DFT results

Formula, Symmetry, Case, Functional, Remark, Surface energy [J m-2]
HgTe, F-43m, "(110) surface, 7.1 Å film", PBEsol, doubtful: it includes the strain energy of another functional's geometry, 0.20
Au2AgSn, Cmcm, "(001) surface, 12.3 Å film", PBEsol, -, 0.63
B4N3P, "Cm, monoclinic", "(010) slab, d_slab = 6.8 Å", PBE, doubtful: it includes the strain energy of another functional's geometry, 0.36
L21 VMn2Si, -, "(110) slab, d_slab = 7.9 Å", PBEsol, doubtful, 2.95
Hg2AsI, "R3m, rhombohedral", "(11-20) slab, d_slab = 4.5 Å", PBEsol, -, 0.08
RhGe, Pnma, "(001) surface, 6.5 Å film", PET-OMat-S (machine-learned potential), -, 1.36
CuInO2, "R3m, rhombohedral", "(11-20) slab, d_slab = 5.2 Å", PBEsol, doubtful: it includes the strain energy of another functional's geometry, 0.78
CaF2-type CoSi2, -, "(111) slab, d_slab = 12.4 Å", MACE-MPA-0 (machine-learned potential), -, 1.51
TiTaNbC3, "Imm2, orthorhombic", "(010) slab, d_slab = 8.8 Å", r2SCAN, doubtful: it includes the strain energy of another functional's geometry, 1.56
NbP2, C2/m, "(100) surface, 3.9 Å film", PBE, doubtful: it includes the strain energy of another functional's geometry, 2.06
Sn2Si3C4Ge, "R3m, rhombohedral", "(11-20) slab, d_slab = 6.8 Å", LDA, doubtful: it includes the strain energy of another functional's geometry, 1.50
In2SbBi, "P21/m, monoclinic", "(010) slab, d_slab = 9.7 Å", SCAN, doubtful: it includes the strain energy of another functional's geometry, 0.46
Mn2Fe3, "Immm, orthorhombic", "(001) slab, d_slab = 18.8 Å", MEAM (force field), -, 2.11
NbWB2, "Amm2, orthorhombic", "(010) slab, d_slab = 9.6 Å", MACE-MPA-0 (machine-learned potential), -, 3.27
RuCoSi2, P21, "(001) surface, 4.6 Å film", r2SCAN, doubtful: it includes the strain energy of another functional's geometry, 2.13
ordered In0.5Ga0.5Bi, "P3m1, trigonal", "(11-20) slab, d_slab = 7.0 Å", PBE, -, 0.22